Relaxed structures from a DFT study of interstitial Na at the threading mixed (a+c) dislocation in AlN (P63mc)

They can include metastable forms and reference structures, such as a clean host or a free molecule. Learned potentials proposed many of the starting structures, and made any amorphous part.

The defect in the dipole's cell (Al336N336Na, charge -1), relaxed in r2SCAN:
673
Lattice="18.421 -18.8895 1.8583 18.7425 18.8895 -2.6399 0 0 9.9566" pbc="T T T"
N 22.877 11.659 -1.535
N 16.653 11.811 -1.471
Al 27.471 7.241 -1.378
N 19.802 11.723 -1.419
Al 25.921 9.852 -1.253
N 21.557 14.385 -1.263
N 15.205 14.694 -1.319
Al 13.461 9.97 -1.216
N 18.464 14.459 -1.226
Al 24.429 7.198 -1.069
Al 26.075 4.556 -1.027
Al 15.096 7.225 -1.033
Al 22.86 9.872 -0.992
Al 16.614 9.968 -0.969
Al 24.447 12.519 -1.006
Al 15.066 12.791 -0.979
Al 18.242 7.238 -0.902
Al 21.357 7.208 -0.913
Al 19.763 9.914 -0.895
N 20.425 17.118 -0.94
N 17.361 17.228 -0.886
Al 27.923 1.989 -0.803
Al 16.828 4.53 -0.818
Al 19.953 4.529 -0.782
Al 23.038 4.514 -0.845
Al 18.268 12.637 -0.784
Al 21.388 12.577 -0.811
Al 24.852 1.832 -0.685
Al 34.567 1.125 -0.579
Al 31.362 1.241 -0.62
Al 18.674 1.83 -0.595
Al 21.764 1.821 -0.619
Al 20.081 15.305 -0.551
Al 16.971 15.403 -0.569
Al 32.925 -1.159 -0.477
Al 29.527 -0.552 -0.455
Al 26.628 -0.845 -0.431
Na 31.035 -2.969 -0.197
N 31.934 4.747 -0.21
Al 18.967 18.048 -0.213
Al 28.355 -3.603 -0.078
Al 9.444 0.452 -0.07
Al 33.421 3.735 -0.029
N 7.092 4.398 -0.022
Al 6.563 0.778 0.065
Al 3.515 0.877 0.087
Al 13.162 -3.677 0.239
N 8.814 7.058 0.266
Al 30.187 -6.223 0.351
Al 5.432 3.535 0.394
N 28.97 4.667 0.383
N 10.356 9.837 0.375
N 10.374 4.254 0.46
N 27.431 7.25 0.506
N 8.707 -4.671 0.645
Al 8.621 3.426 0.594
N 11.957 7.102 0.609
N 25.886 9.877 0.633
Al 11.748 -6.37 0.722
Al 30.567 3.943 0.744
Al 7.178 6.188 0.683
N 13.504 9.96 0.701
N 7.155 -7.28 0.806
N 24.412 7.202 0.819
N 13.674 4.411 0.94
N 26.064 4.542 0.856
Al 29.011 6.411 0.945
N 15.116 7.205 0.881
N 22.842 9.886 0.901
N 16.645 9.951 0.939
N 24.404 12.558 0.882
Al 10.236 -9.019 0.998
Al 10.259 -3.876 1.008
N 23.048 4.503 1.05
Al 10.356 6.113 1.008
N 18.259 7.224 1.003
N 21.36 7.204 0.984
N 19.768 9.916 1.006
N 15.161 12.782 0.955
N 27.96 1.935 1.091
N 16.849 4.506 1.091
N 19.972 4.513 1.119
Al 11.92 8.97 1.127
Al 27.459 9.004 1.068
N 18.285 12.648 1.124
N 21.37 12.602 1.087
Al 8.727 -6.419 1.217
N 5.817 -4.579 1.181
N 24.875 1.812 1.214
Al 13.484 11.833 1.25
N 32.797 -1.465 1.289
N 34.55 1.131 1.317
N 31.434 1.364 1.271
N 12.497 1.612 1.318
N 15.6 1.77 1.299
N 18.695 1.81 1.308
N 21.786 1.804 1.282
Al 25.98 6.33 1.33
N 20.089 15.346 1.348
N 17.094 15.429 1.34
N 29.584 -0.59 1.396
Al 27.644 3.728 1.417
Al 13.549 6.263 1.384
Al 15.052 9.044 1.42
Al 24.398 8.976 1.385
N 7.8 -1.974 1.508
N 20.502 -0.9 1.51
N 23.581 -0.903 1.483
N 26.654 -0.858 1.463
Al 12.155 3.443 1.521
Al 22.923 6.302 1.548
N 4.745 -1.835 1.623
N 11.316 -1.332 1.633
N 14.341 -0.989 1.629
N 17.422 -0.909 1.555
Al 24.622 3.62 1.644
Al 16.702 6.329 1.576
Al 19.828 6.321 1.625
Al 18.2 9.031 1.569
Al 21.317 8.993 1.557
Al 22.901 11.648 1.553
Al 16.668 11.748 1.577
N 22.329 -14.388 1.719
Al 7.378 -3.752 1.741
N 19.206 -3.603 1.736
N 22.28 -3.615 1.695
N 25.365 -3.604 1.725
Al 15.317 3.592 1.698
Al 21.548 3.613 1.743
Al 19.816 11.695 1.66
N 18.944 18.094 1.681
N 19.226 -14.312 1.753
N 28.457 -3.525 1.819
Al 34.428 -0.661 1.818
N 9.415 0.482 1.792
Al 18.446 3.624 1.76
N 33.403 3.803 1.836
Al 21.577 14.358 1.824
N 16.163 -14.25 1.932
N 24.063 -11.754 1.913
N 20.925 -11.681 1.875
N 22.521 -9.027 1.91
N 20.901 -6.313 1.852
N 24.008 -6.334 1.859
N 16.149 -3.624 1.859
Al 32.392 -3.28 1.91
Al 31.329 -0.479 1.917
Al 23.371 0.913 1.917
Al 26.486 0.975 1.855
Al 29.573 1.372 1.937
Al 18.543 14.417 1.861
Al 15.584 14.478 1.903
Al 18.874 -17.942 1.995
N 17.83 -11.63 1.996
N 25.654 -9.066 2.002
N 19.41 -8.984 1.958
N 17.818 -6.296 1.957
N 27.134 -6.313 1.975
Al 4.396 -3.642 1.998
N 6.57 0.817 1.953
Al 14.123 0.842 2
N 3.53 0.906 1.984
Al 17.19 0.908 1.976
Al 20.275 0.913 1.956
N 16.332 -8.961 2.145
N 13.137 -3.755 2.104
Al 25.168 -1.777 2.146
Al 28.271 -1.689 2.148
Al 33.048 2.033 2.095
Al 20.425 17.09 2.143
Al 20.741 -15.282 2.238
N 14.759 -6.332 2.193
Al 18.998 -1.792 2.192
Al 22.077 -1.798 2.153
Al 11.174 0.523 2.174
Al 17.396 17.174 2.22
Al 17.687 -15.205 2.342
N 14.774 -11.573 2.281
N 30.279 -6.261 2.27
Al 23.855 -4.512 2.347
Al 15.934 -1.814 2.276
Al 9.489 -1.489 2.34
Al 6.358 -1.017 2.292
N 5.452 3.57 2.3
Al 22.462 -12.619 2.424
Al 17.713 -4.496 2.446
Al 20.768 -4.504 2.352
Al 26.971 -4.473 2.433
Al 12.893 -1.965 2.396
Al 3.274 -0.914 2.363
Al 19.37 -12.561 2.471
Al 20.961 -9.899 2.506
Al 24.073 -9.948 2.525
N 13.253 -8.962 2.473
Al 19.376 -7.193 2.516
Al 22.464 -7.22 2.461
Al 25.586 -7.232 2.524
N 8.639 3.434 2.486
N 30.439 3.675 2.512
Al 17.884 -9.865 2.632
N 11.699 -6.338 2.6
Al 30.152 -4.358 2.615
N 7.201 6.205 2.59
Al 16.311 -12.513 2.678
N 11.718 -11.587 2.709
Al 27.207 -9.991 2.696
Al 16.326 -7.189 2.701
Al 28.718 -7.197 2.733
Al 14.701 -4.544 2.657
Al 8.2 1.593 2.652
Al 5.125 1.744 2.671
Al 2.055 1.822 2.694
N 10.137 -3.658 2.777
N 28.964 6.327 2.827
Al 14.832 -9.831 2.907
N 10.189 -8.994 2.88
Al 31.959 4.61 2.874
N 10.408 6.11 2.93
Al 13.28 -7.2 3.026
Al 7.094 4.365 3.042
N 11.957 8.944 3.043
N 27.416 8.964 2.951
Al 13.307 -12.434 3.099
N 8.676 -6.364 3.095
Al 11.693 -4.551 3.111
N 25.931 6.29 3.217
N 13.548 11.788 3.165
Al 11.774 -9.847 3.295
N 27.554 3.635 3.29
N 13.58 6.24 3.294
Al 8.786 7.059 3.328
N 15.082 9.023 3.333
N 24.362 8.957 3.275
N 12.138 3.448 3.413
N 22.885 6.277 3.444
Al 10.335 9.861 3.436
N 22.883 11.655 3.444
Al 10.249 -7.25 3.467
N 24.562 3.579 3.538
Al 10.408 4.286 3.541
Al 29.141 4.561 3.53
N 16.704 6.309 3.482
N 19.809 6.3 3.527
N 18.21 9.017 3.475
N 21.3 8.988 3.454
N 16.707 11.729 3.493
N 7.286 -3.665 3.606
N 15.298 3.567 3.605
N 21.503 3.582 3.643
Al 27.491 7.21 3.601
N 19.819 11.711 3.56
N 32.725 -3.133 3.716
N 34.433 -0.583 3.657
N 31.402 -0.466 3.749
N 18.415 3.596 3.665
Al 11.936 7.12 3.668
Al 25.929 9.842 3.726
N 21.576 14.383 3.72
Al 8.833 -4.63 3.761
N 23.32 0.875 3.819
N 26.424 0.921 3.763
N 29.503 1.221 3.8
Al 13.471 9.954 3.755
N 15.525 14.404 3.771
N 18.522 14.449 3.77
N 18.882 -17.91 3.896
Al 7.209 -7.265 3.904
N 4.349 -3.594 3.889
N 14.097 0.805 3.895
N 17.156 0.873 3.876
N 20.232 0.879 3.857
Al 15.098 7.215 3.947
Al 24.437 7.194 3.911
N 25.149 -1.813 4.049
N 11.155 0.551 4.048
N 33.05 2.087 3.968
Al 13.649 4.457 4.001
Al 26.092 4.549 3.953
Al 16.639 9.923 4.018
Al 22.865 9.869 3.987
Al 24.451 12.516 3.973
N 20.432 17.117 4.045
N 20.753 -15.254 4.139
N 18.958 -1.827 4.09
N 22.043 -1.831 4.054
N 28.283 -1.726 4.053
Al 23.044 4.513 4.134
Al 18.25 7.224 4.08
Al 21.362 7.204 4.066
Al 19.77 9.906 4.085
Al 15.137 12.619 4.06
N 17.374 17.202 4.12
N 17.685 -15.176 4.231
N 20.738 -4.528 4.25
N 15.893 -1.855 4.171
N 9.432 -1.382 4.24
Al 32.866 -1.383 4.214
N 6.306 -0.96 4.194
Al 27.9 1.966 4.232
Al 16.829 4.526 4.161
Al 19.957 4.524 4.197
Al 18.28 12.623 4.189
Al 21.395 12.576 4.169
N 22.468 -12.598 4.325
Al 5.843 -4.603 4.279
N 17.668 -4.526 4.338
N 23.842 -4.536 4.25
N 26.986 -4.499 4.339
N 12.874 -2.022 4.274
N 3.233 -0.864 4.261
Al 31.367 1.33 4.335
Al 24.851 1.829 4.292
N 19.363 -12.541 4.365
N 20.949 -9.893 4.404
N 24.074 -9.946 4.431
N 19.346 -7.204 4.411
N 22.448 -7.23 4.363
N 25.585 -7.248 4.436
Al 34.552 1.112 4.44
Al 12.499 1.682 4.388
Al 15.585 1.802 4.374
Al 18.675 1.828 4.383
Al 21.766 1.819 4.36
Al 20.097 15.302 4.438
N 17.857 -9.859 4.523
N 14.637 -4.582 4.54
Al 26.673 -0.841 4.541
Al 29.679 -0.601 4.493
N 8.15 1.658 4.542
Al 17.016 15.372 4.464
Al 17.415 -16.973 4.639
N 16.291 -12.49 4.563
N 27.225 -10.002 4.609
N 16.277 -7.206 4.588
N 28.738 -7.226 4.642
N 30.182 -4.422 4.571
Al 7.751 -2.048 4.609
Al 17.41 -0.885 4.633
Al 20.489 -0.884 4.587
Al 23.577 -0.887 4.561
N 5.088 1.792 4.568
N 2.019 1.865 4.591
Al 4.725 -1.867 4.703
Al 11.288 -1.212 4.73
Al 14.329 -0.946 4.706
N 31.843 4.682 4.736
Al 22.348 -14.414 4.796
Al 19.258 -14.344 4.841
N 14.784 -9.849 4.793
Al 19.199 -3.588 4.817
Al 22.277 -3.601 4.771
Al 25.384 -3.591 4.792
Al 18.957 18.044 4.763
N 13.219 -7.232 4.91
Al 20.899 -6.302 4.931
Al 24.002 -6.322 4.933
Al 16.151 -3.599 4.946
Al 28.563 -3.546 4.895
Al 9.445 0.452 4.908
Al 33.397 3.754 4.946
Al 16.214 -14.283 5.028
N 13.245 -12.489 4.97
Al 24.058 -11.76 4.983
Al 20.937 -11.691 4.956
Al 19.42 -8.981 5.04
Al 22.517 -9.022 4.986
Al 17.824 -6.286 5.042
N 11.605 -4.633 4.979
Al 6.566 0.779 5.043
N 7.091 4.397 4.955
Al 17.86 -11.642 5.082
Al 25.638 -9.056 5.07
Al 27.129 -6.296 5.051
Al 3.519 0.878 5.066
N 11.725 -9.882 5.177
Al 16.352 -8.966 5.237
Al 13.163 -3.68 5.218
N 8.813 7.055 5.241
N 10.19 -7.286 5.347
Al 14.778 -6.315 5.289
Al 30.275 -6.194 5.288
N 10.354 9.829 5.342
Al 14.813 -11.616 5.387
Al 5.432 3.535 5.372
N 10.372 4.252 5.436
N 29.054 4.545 5.397
N 27.448 7.215 5.476
Al 13.291 -8.983 5.568
N 8.71 -4.675 5.622
Al 32.343 -3.468 5.612
Al 8.621 3.425 5.571
N 11.954 7.094 5.585
N 25.891 9.866 5.61
Al 11.749 -6.374 5.701
Al 7.177 6.187 5.659
N 13.493 9.934 5.676
Al 11.778 -11.631 5.818
N 7.161 -7.287 5.785
N 26.092 4.516 5.838
N 24.423 7.193 5.799
Al 30.62 3.677 5.901
N 13.674 4.409 5.918
Al 29.029 6.334 5.903
N 15.117 7.202 5.861
N 22.843 9.885 5.88
N 16.637 9.958 5.93
N 24.4 12.555 5.86
Al 10.242 -9.029 5.98
Al 10.261 -3.879 5.988
N 32.806 -1.541 6.045
N 23.056 4.5 6.029
Al 10.354 6.109 5.986
N 18.259 7.227 5.985
N 21.362 7.205 5.963
Al 27.465 8.978 6.039
N 19.762 9.922 5.986
N 15.075 12.709 5.97
N 27.981 1.846 6.128
N 31.247 1.828 6.11
N 16.851 4.506 6.07
N 19.974 4.514 6.099
Al 11.91 8.956 6.107
N 21.355 12.604 6.066
N 18.248 12.652 6.095
Al 8.731 -6.423 6.196
N 5.824 -4.582 6.16
N 24.879 1.8 6.195
Al 13.431 11.783 6.248
N 34.493 1.122 6.334
N 12.497 1.611 6.296
N 15.6 1.769 6.277
N 18.696 1.81 6.286
N 21.787 1.803 6.261
Al 25.995 6.31 6.307
N 20.008 15.341 6.338
N 26.675 -0.881 6.443
N 29.749 -0.764 6.4
Al 27.674 3.665 6.4
Al 13.548 6.261 6.363
Al 15.047 9.04 6.401
Al 24.4 8.971 6.362
N 16.865 15.426 6.354
N 17.39 -16.922 6.533
N 7.802 -1.976 6.487
N 17.423 -0.909 6.533
N 20.504 -0.901 6.487
N 23.588 -0.906 6.46
Al 12.155 3.442 6.5
Al 22.927 6.3 6.526
Al 21.314 8.997 6.535
Al 22.892 11.651 6.531
N 4.749 -1.836 6.603
N 11.316 -1.334 6.612
N 14.341 -0.99 6.608
Al 24.632 3.612 6.62
Al 16.702 6.329 6.555
Al 19.829 6.323 6.605
Al 18.193 9.039 6.551
Al 19.794 11.709 6.635
Al 16.631 11.776 6.58
Al 15.099 14.575 6.583
N 22.328 -14.388 6.698
N 19.223 -14.311 6.734
Al 7.383 -3.754 6.72
N 19.207 -3.604 6.713
N 22.286 -3.615 6.67
N 25.382 -3.612 6.692
Al 34.314 -0.72 6.693
Al 15.317 3.591 6.677
Al 18.447 3.624 6.739
Al 21.551 3.613 6.721
N 18.914 18.092 6.658
N 20.902 -6.313 6.831
N 24.011 -6.337 6.838
N 16.149 -3.625 6.838
N 28.513 -3.566 6.797
N 9.415 0.481 6.77
Al 26.479 0.947 6.845
Al 29.646 1.12 6.85
N 33.38 3.84 6.828
Al 18.406 14.421 6.834
Al 21.531 14.362 6.801
N 16.155 -14.24 6.913
N 24.062 -11.755 6.89
N 20.924 -11.68 6.854
N 19.408 -8.984 6.936
N 22.52 -9.028 6.888
N 17.816 -6.298 6.936
N 6.57 0.816 6.932
Al 20.276 0.913 6.934
Al 23.371 0.91 6.895
Al 18.877 -17.941 6.977
N 17.826 -11.629 6.973
N 25.652 -9.068 6.979
N 27.138 -6.326 6.961
Al 4.404 -3.643 6.98
Al 14.123 0.842 6.978
N 3.527 0.905 6.964
Al 17.191 0.908 6.954
Al 32.951 2.062 7.034
N 16.324 -8.967 7.124
N 13.135 -3.756 7.083
Al 22.079 -1.8 7.128
Al 25.17 -1.789 7.116
Al 28.267 -1.732 7.108
Al 31.322 -1.524 7.13
Al 20.399 17.09 7.117
Al 20.739 -15.281 7.217
N 14.756 -6.335 7.172
N 30.3 -6.315 7.188
Al 18.999 -1.793 7.169
Al 11.174 0.522 7.152
Al 17.36 17.171 7.17
Al 17.678 -15.204 7.321
N 14.755 -11.593 7.267
Al 20.77 -4.504 7.329
Al 23.858 -4.514 7.32
Al 15.934 -1.815 7.254
Al 9.489 -1.491 7.319
Al 6.359 -1.018 7.271
Al 3.274 -0.915 7.343
N 5.45 3.567 7.278
Al 19.367 -12.559 7.449
Al 22.46 -12.619 7.402
Al 22.464 -7.22 7.44
Al 17.713 -4.497 7.423
Al 26.972 -4.484 7.397
Al 12.893 -1.966 7.375
Al 20.96 -9.899 7.484
Al 24.071 -9.95 7.504
N 13.245 -8.968 7.45
Al 19.376 -7.193 7.495
Al 25.584 -7.238 7.508
N 31.725 -3.497 7.477
N 8.637 3.432 7.464
Al 17.882 -9.865 7.611
N 11.695 -6.341 7.579
Al 14.7 -4.546 7.635
Al 30.081 -4.493 7.649
Al 8.199 1.592 7.63
Al 5.123 1.743 7.648
N 7.197 6.198 7.567
Al 16.307 -12.51 7.66
N 11.709 -11.602 7.69
Al 27.205 -9.995 7.671
Al 16.323 -7.192 7.678
Al 28.721 -7.212 7.712
Al 2.047 1.819 7.671
N 30.441 3.835 7.693
N 10.132 -3.66 7.758
N 28.933 6.392 7.783
Al 14.821 -9.843 7.884
N 10.189 -9.002 7.859
Al 31.973 4.707 7.884
N 10.407 6.105 7.909
N 27.404 8.983 7.925
Al 13.276 -7.205 8.005
Al 7.092 4.361 8.02
N 11.952 8.935 8.025
Al 13.276 -12.495 8.06
N 8.673 -6.367 8.074
Al 11.69 -4.554 8.091
N 25.925 6.295 8.197
N 13.48 11.808 8.167
Al 11.77 -9.862 8.277
N 27.537 3.643 8.264
N 13.58 6.241 8.273
Al 8.781 7.049 8.306
N 15.071 9.039 8.311
N 24.357 8.961 8.253
Al 10.246 -7.255 8.446
N 12.139 3.447 8.392
N 22.88 6.279 8.421
N 21.293 8.993 8.432
Al 10.319 9.829 8.42
N 24.554 3.578 8.513
Al 10.41 4.285 8.52
Al 29.061 4.663 8.485
N 16.7 6.315 8.46
N 19.802 6.308 8.505
N 18.192 9.042 8.455
N 7.275 -3.667 8.586
N 34.37 -0.616 8.601
N 15.298 3.568 8.583
N 18.413 3.599 8.642
N 21.499 3.584 8.62
Al 11.937 7.117 8.649
Al 8.825 -4.632 8.741
N 26.431 0.917 8.746
N 29.549 1.185 8.745
N 31.341 -0.72 8.833
N 20.23 0.881 8.835
N 23.319 0.877 8.797
N 18.87 -17.913 8.877
Al 7.206 -7.272 8.881
N 4.321 -3.597 8.871
N 14.096 0.805 8.873
N 17.155 0.874 8.853
N 33 2.035 8.933
N 22.03 -1.83 9.03
N 25.117 -1.816 9.02
N 28.229 -1.757 9.019
N 11.154 0.551 9.027
Al 13.65 4.458 8.979
N 20.749 -15.256 9.117
N 15.891 -1.854 9.149
N 18.953 -1.825 9.067
N 17.674 -15.18 9.209
N 20.723 -4.529 9.226
N 23.796 -4.542 9.222
N 9.429 -1.382 9.219
N 6.298 -0.962 9.172
N 3.216 -0.867 9.24
N 22.466 -12.601 9.303
N 19.362 -12.543 9.343
N 22.44 -7.235 9.341
Al 5.827 -4.604 9.258
N 17.664 -4.524 9.315
N 26.842 -4.525 9.295
N 12.873 -2.02 9.252
N 24.069 -9.953 9.409
N 20.947 -9.895 9.382
N 25.565 -7.265 9.415
N 19.344 -7.204 9.389
N 29.759 -4.652 9.439
Al 12.499 1.682 9.366
Al 15.585 1.803 9.352
N 16.295 -12.482 9.545
N 17.859 -9.857 9.501
N 14.636 -4.579 9.518
Al 23.558 -0.883 9.54
N 8.149 1.657 9.52
N 5.085 1.79 9.546
Al 17.386 -16.982 9.602
N 27.214 -10.024 9.585
N 28.697 -7.295 9.623
N 16.279 -7.2 9.565
Al 7.746 -2.048 9.587
Al 17.407 -0.883 9.612
Al 20.482 -0.882 9.566
N 2.014 1.863 9.568
Al 4.713 -1.867 9.681
Al 11.287 -1.212 9.708
Al 14.329 -0.944 9.684
Al 22.345 -14.416 9.773
Al 19.253 -14.348 9.816
N 14.789 -9.828 9.767
Al 19.192 -3.586 9.795
Al 22.253 -3.6 9.75
Al 25.31 -3.59 9.777
N 13.252 -12.434 9.938
Al 20.937 -11.693 9.933
N 13.22 -7.225 9.888
Al 20.895 -6.302 9.909
Al 23.991 -6.324 9.91
Al 16.149 -3.597 9.924
Al 16.211 -14.277 10.002
Al 24.056 -11.765 9.961
Al 25.634 -9.066 10.048
Al 19.422 -8.981 10.018
Al 22.515 -9.025 9.964
Al 17.824 -6.282 10.02
Al 27.11 -6.312 10.016
N 11.604 -4.63 9.958
Al 17.865 -11.639 10.061
N 11.723 -9.861 10.157
Al 16.357 -8.957 10.213
N 10.187 -7.277 10.325
Al 14.779 -6.311 10.266
Al 14.822 -11.589 10.352
Al 13.294 -8.973 10.545
Al 11.767 -11.61 10.781
N 17.39 -16.924 11.495
